Calculated properties

We ran r2SCAN ΔSCF on r2SCAN+rVV10 geometries on a surface Hf atom (bonded to 4 F and 4 O; 2.2 Å below the adsorbate-free surface's top heavy atom) beside intact adsorbed dicobalt hexacarbonyl tert-butylacetylene on fluorinated (-111) facet of m-HfO2 (θ_F = 18.3 nm⁻²) (at a coverage of 0.76/nm²) (remark: its lab check passed, but had no case like this; the surface is metastable, as it has a lower form; a bond of the surface opens; less sure, as electrons probably drifted into a level that the hole pulls down; less sure for a transition metal in a compound) and found that its core-level Hf 4f7/2 binding-energy shift (relative to the substrate's own line) is 0.93 eV and its final-state (screening) part of the Hf 4f7/2 shift (relative to the substrate's own line) is 0.30 eV.